Computed values

We ran DFT-r2SCAN on La2Pt2Pd4B (I4/mmm) (+2% biaxial strain in the (001) plane) and found that its N(E) within ~0.2 eV of EF is 0.477 states/eV per atom, its energy relative to the unstrained structure is 7.158 meV per atom and its ⟨σ∥⟩ (tension positive) is 2.801 GPa.